## rhombohedral Ta3ZrScC5 (R3m, #160)
DFT-r2SCAN results
ρ_calc: 10.50 g/cm3
ΔE vs. competing phases: 17 meV per atom
cohesive energy Ec: 8.01 eV/atom
DOS at EF: 0.20 per eV per atom

## tetragonal V2KNSe2 (P4/mmm, #123)
DFT-r2SCAN results
ΔEf: -1.21 eV/atom

## Sc2NiCu (P21/m), (101) surface, no spin
DFT-r2SCAN results
γ_surf: 1.39 J/m^2

## rhombohedral InScSe3 (R3m, #160)
r2SCAN+rVV10 results
ΔEf: -1.30 eV/atom

## hexagonal WCoN2 (P6_3/mmc, #194)
DFT-r2SCAN results
magnetization M: 0.00 μB per atom

## ScSb3Te6 (P21/m)
r2SCAN+rVV10 results
theoretical smallest valence-to-conduction band separation at the same k-point: 0.75 eV

## tetragonal SnAu2Cs2(310) (I4_1/amd, #141)
DFT-r2SCAN results
remark: perhaps lowered by a distortion
γ_surf: 0.22 J/m^2

## triclinic CrInBr7 (P-1, #2)
r2SCAN+U+rVV10 results
remark: the magnetic order is undecided
largest atom-resolved magnetic moment: 2.92 μ_B

## tetragonal Be8Fe4Sc (I4/mmm, #139)
DFT-r2SCAN results
ΔEf: -0.16 eV/atom

## rhombohedral Co7La2(0001) (R-3m, #166)
DFT-r2SCAN results
work function φ: 2.47 eV

## Al2TiS4 (P31m)
r2SCAN+rVV10 results
magnetization M: 0.00 μB per atom

## orthorhombic TaCuO3 (Pnna, #52)
the learned potential PET-MAD, at its own relaxed structure and not DFT's results
volume V after geometry optimisation with a machine-learned force field: 13.32 Å3/atom
MLIP formation energy (MLIP-relaxed structures): -2.275 eV/atom
energy relative to competing phases from a machine-learning potential at its own optimized geometries: 33 meV per atom